When S on Si's site next to S on Si's site in diamond cubic Si in Fd-3m (net spin 1 μB at charge +1 and 0 μB at charge 0) is calculated with HSE06 (remark: depends on the cell's size; from an extrapolated curve; such barriers missed their lab check, and real ones can be far lower), the classical thermal barrier for electron capture from the 1D configuration-coordinate model, starting charge state +1 is 0.27 eV.